Computed values

crystal	symmetry	functional	energy difference between the n-type and p-type doping limits [eV]
Li$_2$Mg$_3$Ge$_2$Se$_8$	P2$_1$	derived from HSE06, and from the study of doping limits (r2SCAN, against HSE06's band edges)	0.53
SrHgS$_2$	Pnma	derived from HSE06, and from the study of doping limits (r2SCAN, against HSE06's band edges)	1.99
Y3CuSnS7	P63	derived from HSE06, and from the study of doping limits (r2SCAN, against HSE06's band edges)	1.29
Mg$_3$Ga$_8$Al$_2$Sn$_3$P$_{16}$	P$\bar{4}$2c	derived from HSE06, and from the study of doping limits (r2SCAN, against HSE06's band edges)	0.57
Be$_2$GeSiP$_4$	I$\bar{4}$	derived from HSE06, and from the study of doping limits (r2SCAN, against HSE06's band edges)	2.01
K2Hg3S4	Pbcn	derived from HSE06, and from the study of doping limits (r2SCAN+rVV10, against HSE06's band edges)	1.76
AgZn$_2$AlTe$_4$	I$\bar{4}$2m	derived from HSE06, and from the study of doping limits (r2SCAN, against HSE06's band edges)	1.00
AgMg2AlTe4	I-42m	derived from HSE06, and from the study of doping limits (r2SCAN+rVV10, against HSE06's band edges)	0.98
Mg30HgZnSe31	Pm	derived from HSE06, and from the study of doping limits (r2SCAN+rVV10, against HSE06's band edges)	0.61
Li$_2$MgGeSe$_4$	I$\bar{4}$2m	derived from HSE06, and from the study of doping limits (r2SCAN+rVV10, against HSE06's band edges)	0.83
HgCd$_2$Se$_3$	Cc	derived from HSE06, and from the study of doping limits (r2SCAN+rVV10, against HSE06's band edges)	1.61
CsAgTe	P$\bar{1}$	derived from HSE06, and from the study of doping limits (r2SCAN+rVV10, against HSE06's band edges)	0.88
NaInGeSe4	P1	derived from HSE06, and from the study of doping limits (r2SCAN+rVV10, against HSE06's band edges)	0.28
K$_2$SbH	I4mm	derived from HSE06, and from the study of doping limits (r2SCAN+rVV10, against HSE06's band edges)	0.94
SrLaInSeS3	Pmc21	derived from HSE06, and from the study of doping limits (r2SCAN+rVV10, against HSE06's band edges)	0.62
Li$_{12}$HgCd$_5$S$_{12}$	C2	derived from HSE06, and from the study of doping limits (r2SCAN+rVV10, against HSE06's band edges)	0.89